YAgHfS4 (space group Imma) by mBEEF (remark: doubtful: it includes the strain energy of another functional's geometry) → formation energy -1.64 eV atom⁻¹
ordered BaLa₃Te₂.₅S₁.₅ (space group Imm2, #44) by SevenNet-l3i5 (machine-learned potential) → formation energy -1.72 eV atom⁻¹
Ir2Bi2TeS (space group P21) by MS2 (remark: doubtful: it includes the strain energy of another functional's geometry) → formation energy -0.19 eV atom⁻¹
AgF₁₂Ta₂ (space group P1̄, #2) by SG4 (remark: doubtful: it includes the strain energy of another functional's geometry) → formation energy -2.69 eV atom⁻¹
Ga₂O₄Pb (space group Fd3̄m, #227) by DFT-r2SCAN → formation energy -1.70 eV atom⁻¹
ordered Sn₀.₂₅Ge₀.₅Si₀.₂₅S₂ (space group P4̄, #81) by MACE-MPA-0+D3(BJ) (machine-learned potential) → formation energy -0.51 eV atom⁻¹
Sr3PtAlIn2Sn2 (space group Amm2) by TPSS (remark: doubtful: it includes the strain energy of another functional's geometry) → formation energy -0.59 eV atom⁻¹
ordered Ga₀.₈Al₀.₂P₀.₆As₀.₄ (space group R3m, #160) by DFT-HSE06 → formation energy -0.53 eV atom⁻¹
ordered Zr₀.₅Ti₂.₅Pt₂Ni (space group Pm, #6) by DFT-r2SCAN → formation energy -0.82 eV atom⁻¹
BrCs₄F₂H (space group Pmmm, #47) by DFT-r2SCAN → formation energy -1.94 eV atom⁻¹
ordered PbS₀.₆Se₀.₂Te₀.₂ (space group Imm2, #44) by GAM (remark: doubtful: it includes the strain energy of another functional's geometry) → formation energy -0.36 eV atom⁻¹
Co₃Fe₃Ni (space group R3m, #160) by DFT-r2SCAN → formation energy 0.01 eV atom⁻¹
ordered Hf₃Te₀.₂₅S₀.₇₅ (space group P1, #1) by optPBE-vdW → formation energy -0.59 eV atom⁻¹
Al₂La₄O (space group I4/mmm, #139) by vdW-DF-cx (remark: doubtful: it includes the strain energy of another functional's geometry) → formation energy -0.99 eV atom⁻¹
Nb₄Ni₉Ti₂ (space group Cm, #8) by DFT-r2SCAN → formation energy -0.17 eV atom⁻¹
Ru5Ni3 (space group P-6m2) by DFT-PBEsol → formation energy 0.11 eV atom⁻¹
N₄NbTiZr₂ (space group P6̄m2, #187) by DFT-r2SCAN → formation energy -1.69 eV atom⁻¹
N₂S₂Sr₅ (space group C2/m, #12) by optB88-vdW (remark: doubtful: it includes the strain energy of another functional's geometry) → formation energy -1.46 eV atom⁻¹
CdCuInS₄Zn (space group I4̄, #82) by DFT-PBEsol → formation energy -0.62 eV atom⁻¹
GeHfO₄ (space group Cmmm, #65) by DFT-PBEsol → formation energy -2.65 eV atom⁻¹
AgCu4Zn5 (space group P4/mmm) by DFT (LDA) (remark: doubtful: it includes the strain energy of another functional's geometry) → formation energy -0.10 eV atom⁻¹
avogadrite (KBF4) (space group Pnma) by PET-MAD-S 1.6+D3(BJ) (machine-learned potential) → formation energy -3.30 eV atom⁻¹; vs measured: formation enthalpy -451.6 kcal/mol (298 K, solution calorimetry)
Au₂Zn₃ (space group P3̄m1, #164) by GAM (remark: doubtful: it includes the strain energy of another functional's geometry) → formation energy 0.04 eV atom⁻¹
Al3Ga5C6 (space group Pm) by DFT-r2SCAN (remark: doubtful: two programs disagree under PBEsol) → formation energy 0.16 eV atom⁻¹